Within r2SCAN, CaRhSi in P213 is found to have a volume of 20.9 Å³ per atom.
ScBeAlC2 in P3m1 was studied in r2SCAN, where its density equals 3.37 g/cm³, its energy above competing phases equals -39 meV/atom and its cohesive energy equals 5.87 eV/atom.
Within r²SCAN+rVV10, CsAlTe2 in C2/c is found to have a density of 4.29 g/cm³, an energy above competing phases of -94 meV/atom and a cohesive energy of 3.37 eV/atom.
Within r2SCAN, NiAl12 in I4/mmm is found to have an energy of formation of -0.10 eV per atom.
Within r2SCAN, HeAl8 in Fm-3m is found to have a density of 2.61 g/cm³, a cohesive energy of 2.78 eV/atom and a states at Fermi level of 0.321 per eV per atom.
VRe2Si2 in I4/mmm was studied in r2SCAN, where its largest atomic moment equals 1.00 μB, its magnetisation equals 0.17 T, its size of the spin polarisation at Fermi level equals 72 % and its lead of parallel spins over the best other order equals 9 meV per magnetic atom.
Within r2SCAN, ScZrNi2Pb2 in R3m is found to have a computed band gap of 0.00 eV.
Within r²SCAN+rVV10, Pd5Au2Bi in I4/mmm is found to have a density of 14.29 g/cm³, a cohesive energy of 4.19 eV/atom and a states at Fermi level of 0.423 per eV per atom.
Within r2SCAN, Hg3TeO6 in Ia-3 is found to have a net moment of 0.00 μB per atom.
Si: the Si(001) surface with 1 Cl, 1 Ge and 3 H added, structure c76851 was studied in our DFT code (PBEsol), where its energy from the start equals -0.66 eV.
Within VASP (PBEsol with hybrid band edges), Zn-doped GaSb (10^20.25 cm⁻³) grown at 700 °C with an anion share of 0.8 is found to have a log10 of the holes per cm³ of 20.25, an acceptor level of 0.0107 eV and a supersaturation of -0.122 eV.
Experiment gives CsYHgSe3 (Cmcm) a density of 5.954 g/cm³ (orthorhombic, single crystal, 153 K, calculated from X-ray cell). CsYHgSe3 in Cmcm was studied in r²SCAN+rVV10, where its density equals 5.91 g/cm³, its energy above competing phases equals -12 meV/atom and its cohesive energy equals 3.79 eV/atom.
The (0001) surface plane of LiMgFe4P4 in P-3m1 was studied in PET-MAD, where its transition-state energy for splitting N2 by a learned potential, which relaxed the structures equals 2.65 eV, its adsorption energy of whole N2 by a learned potential, which relaxed the structures equals -0.17 eV and its energy of N2's fragments side by side by a learned potential, which relaxed the structures equals 1.53 eV.
Within r²SCAN+rVV10, Hg2GaTaO6 in R-3 is found to have a net moment of 0.00 μB per atom.
Within VASP (PBE+U), the Mo(100)/CaO/MnO/MgO stack under 1.2% compressive strain is found to have a work function of 2.57 eV, an ordering energy of 36.8 meV and a work of separation of 1.62 J/m².
Within r²SCAN+rVV10, K2ZnH4 in P21/m is found to have a volume of 17.1 Å³ per atom.